Computed values

Compound, Case, Theory, Remark, "E_onset (O K-edge, σ = 0.25 Mb) [eV]", Normalized first moment of the O K-edge XAS spectrum over 528–548 eV [eV], "E_peak (O K-edge XAS, peak 1 of 2) [eV]", O K-edge absorption peak energy (2nd of 2 peaks) [eV]
amorphous form of InGaZnO₄, "O atom (neighbours Ga at 1.89 Å (which has 4 O), Zn at 1.96 Å (4 O), Zn at 1.99 Å (4 O), Zn at 2.00 Å (4 O)), defect-free, quenched sample 6, 1 eV broadening, energy scale calibrated to ZnO's measured peak", LAK with a full core hole on r2SCAN geometries, such values missed their lab check; a learned potential made the glass, 533.02, 538.69, 535.5, 543.9